Calculated properties

compound, case, method, remark, result
O loss from MoO(acac)* to give Mo(acac)* and O* on Mo(110), acac: acetylacetonate, harmonic transition-state theory on rev-vdW-DF2, this method missed its lab check on barriers, "log10 k_f(200 °C) in s⁻¹ 3.1; log10 k_f(300 °C) in s⁻¹ 4.9; log10 k_f(400 °C) in s⁻¹ 6.1; lg(k_rev/s⁻¹) at 300 °C, site-normalised, unit coverages 6.9"
Al(CH3)3* → Al(CH3)2* + CH3* elementary step on rhodium (111) with 1.3 acac ligands per square nanometre, "1.57 nm² cell, acac: acetylacetonate", harmonic transition-state theory on rev-vdW-DF2, "this method missed its lab check on clean surfaces' barriers; may be too fast, as any rise to the separated fragments isn't counted", "log10 k_f(200 °C) in s⁻¹ 12.8; log10 k_f(300 °C) in s⁻¹ 12.8; log10 k_f(400 °C) in s⁻¹ 12.7; log10(reaction probability per collision from the gas) at 300 °C, site blocking by the layer ignored 0.0"
reaction Ir(acac)(CO)2* + H* → Ir(CO)2* + Hacac* on Ir(100), "Hacac: acetylacetone (enol), acac: acetylacetonate", harmonic transition-state theory on optB88-vdW//rev-vdW-DF2, "the same calculation in rev-vdW-DF2 missed its lab check on barriers; the saddle is only one stage's, and another may be higher; DFT didn't follow the whole path", "log10 k_fwd (s⁻¹ per site, unit coverages) at 200 °C 3.8; log10 k_fwd (s⁻¹ per site, unit coverages) at 300 °C 5.5; log10 k_fwd (s⁻¹ per site, unit coverages) at 400 °C 6.7; lg(k_rev/s⁻¹) at 300 °C, site-normalised, unit coverages 3.1"
reaction Ru(PhEt)* + O* → Ru* + cyclo[C(CH2CH3)CH(O)CHCHCHCH]* on Ru(10-15), PhEt: ethylbenzene, harmonic transition-state theory on RPBE//rev-vdW-DF2, "an adsorbate's ring lies on the surface, and has nearly left its metal; the barrier may be too low, as DFT didn't follow the whole path; a much lower path may exist; only an estimate, as no saddle converged", "log10 k_fwd (s⁻¹ per site, unit coverages) at 200 °C -13.9; log10 k_fwd (s⁻¹ per site, unit coverages) at 300 °C -8.9; log10 k_fwd (s⁻¹ per site, unit coverages) at 400 °C -5.5"